Computed values

Task: estimate the DFT (r2SCAN) result for Br substituting for Te (next to 6 Sn) in PbSnSeTe [R-3m] (1 in 8).
Answer: a 4.449 Å, unit-cell edge length c 43.37 Å, average bond length at the dopant site (6 nearest neighbors) 3.252 Å and relative change in volume per atom 0.278 %

Task: estimate the DFT (r2SCAN) result for orthorhombic ordered Ta0.5Nb2.5GaN [#38].
Answer: N(E) within ~0.4 eV of E_F 0.433 states/eV per atom, Voigt–Reuss–Hill shear modulus 101.6 GPa, Hill Young's modulus E_H 264.7 GPa, formation energy referenced to the Cmcm phases of Ta3GaN and Nb3GaN -3.355 meV atom⁻¹, Poisson's ratio (Voigt–Reuss–Hill average) 0.302 and longitudinal wave velocity of the polycrystalline aggregate 6.201 km/s

Task: estimate the DFT (PBEsol) result for a neutral vacant sodium site in rhombohedral KNa2Au3P2 [#166] (32-atom supercell).
Answer: calculated max. energy gap near E_F 0.295 eV and calculated ε(lowest unoccupied) − ε(highest occupied) 0.000 eV

Task: estimate the hybrid DFT (HSE06) result for monoclinic MnRu7Si4 [#8] (middle dopant–dopant configuration) (remark: doubtful: it includes the strain energy of another functional's geometry).
Answer: energy of the pair relative to the two isolated defects -0.140 eV

Q: What does DFT (r2SCAN) give for orthorhombic SrAl2S4 [#66]?
A: The calculated max. energy gap near E_F is 4.364 eV and the calculated ε(lowest unoccupied) − ε(highest occupied) is 4.364 eV.

Q: What does PET-OMat-S (machine-learned potential) give for trigonal BaInGe [#156]?
A: The formation enthalpy is -0.46 eV per atom.

Q: What does DFT (r2SCAN) give for a neutral magnesium-on-cadmium antisite (site 2 of 5) in rhombohedral ordered Mg0.375Cd0.625S [#160] (48-atom supercell)?
A: The average outward displacement of the defect's nearest neighbors is -0.089 Å and the greatest distance moved by any host atom is 0.106 Å.

Q: What does MACE-MPA-0 (machine-learned potential) give for a ruthenium atom occupying an iron lattice site in orthorhombic Zr3Fe [#63] (substituted fraction x = 1/6)?
A: The substitution energy is -0.49 eV.